DFT results

formula  space group  method  remark  heat of formation [eV/atom]  measured
Rh₄SiAs  R3̄m, #166  LDA  doubtful: it includes the strain energy of another functional's geometry  -0.55  -
zirconium silicate  C2, #5  r2SCAN  doubtful: it includes the strain energy of another functional's geometry  -3.24  ZrSiO4 (phase not stated): formation enthalpy = -2033 kJ/mol (298 K)
CuZn₄O₅  I4̄m2, #119  SevenNet-0 (machine-learned potential)  -  -1.25  -
Sn₂HfGeP₄  Cm, #8  PBEsol  doubtful  -0.04  -
Ge₂Ga₂Te₅  P3̄m1, #164  LDA  -  -0.14  -
pyrochlore lutetium hafnate  -  SevenNet-0 (machine-learned potential)  -  -3.59  -
In₇As₆Sb  R3m, #160  PBEsol  -  -0.16  -
RuAl₂  I4/mmm, #139  PBEsol  -  -0.66  -